1. amorphous Ga-Zn mixed oxide with a molar Ga-to-Zn ratio of 1:1, Ga atom (neighbours O at 1.83, 1.86 and 1.92 Å; nearest metal Zn at 2.84 Å; 1.91 Å from the defect) with the most spin in its sphere at an O vacancy holding one H (charge 0; as H on metal; the missing O was bonded to 2 Ga and 1 Zn; nearest metals Zn at 1.8 Å, Ga at 1.9 Å, Ga at 2.1 Å, Zn at 3.4 Å and Ga at 3.5 Å): LAK on r2SCAN geometries (remark: a learned potential made the glass; this form is never the stable one in HSE06) s-projected atomic spin population (PAW sphere) 0.141 electrons, p-orbital spin population in the atom's PAW sphere 0.127 electrons, d component of the site-projected spin magnetisation (PAW sphere) 0.000 electrons
2. a-InGaZnO4 (low density, 5.53 g/cc), O atom (neighbours Zn at 1.95 Å (which has 4 O), Zn at 1.99 Å (5 O), In at 2.04 Å (5 O); 4.35 Å from the defect) at an O vacancy (charge +1; the missing O was bonded to 3 In and 1 Ga; nearest metals Ga at 2.2 Å, In at 2.3 Å, In at 2.4 Å, In at 2.8 Å and In at 3.0 Å): HSE06 on r2SCAN geometries (remark: a learned potential made the glass; this form is never the stable one in HSE06) s-projected atomic spin population (PAW sphere) 0.004 electrons, p-orbital spin population in the atom's PAW sphere 0.078 electrons
3. amorphous In-Zn mixed oxide with a molar In-to-Zn ratio of 1:5, Zn atom (neighbours O at 1.91, 1.94, 1.99 and 2.00 Å; nearest metal Zn at 2.88 Å; 5.05 Å from the defect) at an O vacancy (charge +1; the missing O was bonded to 4 Zn; nearest metals Zn at 1.9 Å, Zn at 1.9 Å, Zn at 2.0 Å, Zn at 2.1 Å and Zn at 3.5 Å): LAK on r2SCAN geometries (remark: a learned potential made the glass; it may ionize in a larger cell; this form is never the stable one in HSE06) s-projected atomic spin population (PAW sphere) 0.004 electrons, p-orbital spin population in the atom's PAW sphere 0.005 electrons, d component of the site-projected spin magnetisation (PAW sphere) 0.003 electrons
4. non-crystalline In–Ga–Zn oxide with [In]:[Ga]:[Zn] = 5:1:6, In atom (neighbours O at 2.10, 2.13, 2.15, 2.17 and 2.20 Å; nearest metal In at 3.09 Å; 4.79 Å from the defect) at an O vacancy (charge +1; the missing O was bonded to 1 In and 3 Zn; nearest metals In at 1.6 Å, Zn at 2.0 Å, Zn at 2.2 Å, Zn at 2.6 Å and Zn at 3.0 Å): HSE06 on r2SCAN geometries (remark: a learned potential made the glass; this form is never the stable one in HSE06) s-projected atomic spin population (PAW sphere) 0.002 electrons, p-orbital spin population in the atom's PAW sphere 0.001 electrons, d component of the site-projected spin magnetisation (PAW sphere) 0.001 electrons